First-principles data

Within HSE06 with r2SCAN's spin-orbit shift, a bilayer with PtTeS on top of PbI2 is found to have a calculated band gap Eg of PbI2 of 2.54 eV and a calculated band gap Eg of PtTeS of 1.23 eV. Within HSE06 with r2SCAN's spin-orbit shift, a bilayer with PtSe2 on top of antimonene is found to have a calculated band gap Eg of antimonene of 1.47 eV and a calculated band gap Eg of PtSe2 of 1.74 eV. HfSSe on PdSe2 was studied in HSE06 with r2SCAN's spin-orbit shift, where its calculated band gap Eg of PdSe2 equals 2.25 eV and its calculated band gap Eg of HfSSe equals 1.41 eV. a bilayer with BiTeBr on top of HfS3 was studied in HSE06 with r2SCAN's spin-orbit shift, where its calculated band gap Eg of HfS3 equals 1.94 eV and its calculated band gap Eg of BiTeBr equals 1.41 eV. Within HSE06 with r2SCAN's spin-orbit shift, CH on InSe is found to have a calculated band gap Eg of InSe of 2.39 eV and a calculated band gap Eg of CH of 4.32 eV. Within HSE06 with r2SCAN's spin-orbit shift, a bilayer with Mg(OH)2 on top of PdSe2 is found to have a calculated band gap Eg of PdSe2 of 2.25 eV and a calculated band gap Eg of Mg(OH)2 of 4.69 eV. Within HSE06 with r2SCAN's spin-orbit shift, a bilayer with HfSeS on top of PdS2 is found to have a calculated band gap Eg of PdS2 of 2.21 eV and a calculated band gap Eg of HfSeS of 1.41 eV. a bilayer with CF on top of WS2 was studied in HSE06 with r2SCAN's spin-orbit shift, where its calculated band gap Eg of WS2 equals 2.04 eV and its calculated band gap Eg of CF equals 4.91 eV. Within HSE06 with r2SCAN's spin-orbit shift, InOCl on PdSe2 is found to have a calculated band gap Eg of PdSe2 of 2.25 eV and a calculated band gap Eg of InOCl of 4.25 eV. a bilayer with CaFI on top of MoSSe was studied in HSE06 with r2SCAN's spin-orbit shift, where its calculated band gap Eg of MoSSe equals 1.94 eV and its calculated band gap Eg of CaFI equals 5.25 eV. Within HSE06 with r2SCAN's spin-orbit shift, a bilayer with GeI2 on top of WTeSe is found to have a calculated band gap Eg of WTeSe of 1.49 eV and a calculated band gap Eg of GeI2 of 2.66 eV. Within HSE06 with r2SCAN's spin-orbit shift, a bilayer with InOBr on top of PtSeS is found to have a calculated band gap Eg of PtSeS of 2.11 eV and a calculated band gap Eg of InOBr of 3.65 eV. a bilayer with HfNBr on top of InSe was studied in HSE06 with r2SCAN's spin-orbit shift, where its calculated band gap Eg of InSe equals 2.39 eV and its calculated band gap Eg of HfNBr equals 2.97 eV. SiH on MoSi2N4 was studied in HSE06 with r2SCAN's spin-orbit shift, where its calculated band gap Eg of MoSi2N4 equals 2.40 eV and its calculated band gap Eg of SiH equals 2.91 eV. a bilayer with PtSTe on top of InSe was studied in HSE06 with r2SCAN's spin-orbit shift, where its calculated band gap Eg of InSe equals 2.39 eV and its calculated band gap Eg of PtSTe equals 1.23 eV. Within HSE06 with r2SCAN's spin-orbit shift, a bilayer with AlOCl on top of HfSSe is found to have a calculated band gap Eg of HfSSe of 1.41 eV and a calculated band gap Eg of AlOCl of 7.51 eV. a bilayer with PtSSe on top of HgI2 was studied in HSE06 with r2SCAN's spin-orbit shift, where its calculated band gap Eg of HgI2 equals 2.56 eV and its calculated band gap Eg of PtSSe equals 2.11 eV. a bilayer with CH on top of PtTeS was studied in HSE06 with r2SCAN's spin-orbit shift (remark: unreliable, as it has next to no gap), where its calculated band gap Eg of PtTeS equals 1.23 eV and its calculated band gap Eg of CH equals 4.32 eV. a bilayer with InOBr on top of MoS2 was studied in HSE06 with r2SCAN's spin-orbit shift, where its calculated band gap Eg of MoS2 equals 2.07 eV and its calculated band gap Eg of InOBr equals 3.65 eV. Within HSE06 with r2SCAN's spin-orbit shift, a bilayer with PbFI on top of InSe is found to have a calculated band gap Eg of InSe of 2.39 eV and a calculated band gap Eg of PbFI of 2.77 eV. Within HSE06 with r2SCAN's spin-orbit shift, a bilayer with PbO on top of WSi2N4 is found to have a calculated band gap Eg of WSi2N4 of 2.73 eV and a calculated band gap Eg of PbO of 3.56 eV. Ca(OH)2 on WSe2 was studied in HSE06 with r2SCAN's spin-orbit shift, where its calculated band gap Eg of WSe2 equals 1.72 eV and its calculated band gap Eg of Ca(OH)2 equals 5.13 eV. WSe2 on Mo0.5W0.5Se2 was studied in HSE06 with r2SCAN's spin-orbit shift, where its calculated band gap Eg of Mo0.5W0.5Se2 equals 1.76 eV and its calculated band gap Eg of WSe2 equals 1.72 eV. a bilayer with CdCl2 on top of MgPSe3 was studied in HSE06 with r2SCAN's spin-orbit shift, where its calculated band gap Eg of MgPSe3 equals 3.04 eV and its calculated band gap Eg of CdCl2 equals 5.39 eV.